Computed values

According to DFT (LDA), orthorhombic barium iron vanadium oxide (Ba₂FeVO₆) in No. 25 (-2.4% uniaxial strain along [100]) has a net magnetic moment of 0.37 μB/atom.
According to PET-OMAD-S (machine-learned potential), cubic intermetallic Mo₃Ag in No. 223 has a shear modulus (Hill average) of 75.42 GPa, a Young's modulus (Hill average) of 204.6 GPa, an elastic constant C11 of 405.7 GPa, an elastic constant C12 of 154.2 GPa and an elastic constant C44 of 52.87 GPa.
According to DFT-PBE, cubic AlSr₂SbO₆ in No. 225 (+0.75% uniaxial strain along [110]) (remark: doubtful) has a hole mass (harmonic mean over directions) of 0.955 m_e.
According to CHGNet 0.3.0 (machine-learned potential), rock-salt LaAs (-3.6% biaxial strain in the (001) plane, other dimensions held) has a lowest optical phonon at the zone centre (negative if imaginary) of 74.45 cm⁻¹.
At the DFT-PBEsol level, orthorhombic PtSi in Pnma (+2% biaxial strain in the (100) plane) shows a density of states within about 0.2 eV of the Fermi level of 0.239 states/eV per atom, an energy relative to the unstrained cell of 10.93 meV/atom and a mean in-plane stress, positive in tension of 5.984 GPa.
At the DFT-PBEsol level, AuSbSe2 in P3m1 (remark: without LO-TO splitting) shows a highest zone-center phonon frequency of 203 cm-1.
At the DFT-PBEsol level, hexagonal tungsten germanide (WGe) in No. 187 shows a density of states within about 0.2 eV of the Fermi level of 0.294 states/eV per atom and a mean Fermi velocity of 4.916 10⁵ m/s.
At the MACE-MPA-0 (machine-learned potential) level, tetragonal barium titanium niobium oxide (Ba₂TiNbO₆) in No. 123 shows an elastic constant C44 of 85.17 GPa, a Poisson's ratio (Hill average) of 0.266, a longitudinal speed of sound in a polycrystal of 6.679 km/s, a transverse speed of sound in a polycrystal of 3.771 km/s and an elastic Debye temperature of 520.7 K.